Simulation summary

## tungsten tetraboride (WB4) (Immm, #71), (001)-plane biaxial strain: -0.75%
LDA (VWN) results
N(E) within ~0.2 eV of E_F: 0.085 states/eV per atom

## Ge2 Si1 Sn3 (Cm, #8), ε = -3.6% along [100], all other strain components zero
r2SCAN results
N(E) within ~0.2 eV of E_F: 0.043 states/eV per atom
strain energy E_s: 14.80 meV per atom
uniaxial tensile stress (negative in compression): -4.614 GPa

## L12 LaTl3
PBE results
N(E) within ~0.2 eV of E_F: 0.585 states/eV per atom
mean magnitude of the group velocity on the Fermi surface: 5.872 10⁵ m/s
modulus of rigidity (Hill average): 19.66 GPa
E_Hill: 51.38 GPa
elastic stiffness coefficient c11: 64.38 GPa
elastic stiffness coefficient c12: 34.24 GPa

## Ag1 Mo1 (Cmmm, #65), (100)-plane biaxial strain: -0.8%
PBE results
N(E) within ~0.2 eV of E_F: 0.699 states/eV per atom
mean magnitude of the group velocity on the Fermi surface: 5.589 10⁵ m/s
strain energy E_s: 0.457 meV per atom
mean biaxial stress (tension positive): -0.381 GPa